Simulation summary

- gallium nitride GaN, Li substituting for Ga, charge -1, spin 1/2, about C3v symmetry, nucleus: Ga with 4 N at 1.88 to 1.97 Å, 3.87 Å from the atom with the most spin, mean of 6 alike: DFT-HSE06 (remark: the isotropic part lacks core polarization) ⁶⁹Ga principal hyperfine coupling constant (smallest in magnitude) -3.38 MHz, gallium-69 hyperfine parameter along the principal axis of second-strongest coupling -4.26 MHz, principal value of A(⁶⁹Ga) with the greatest magnitude -4.31 MHz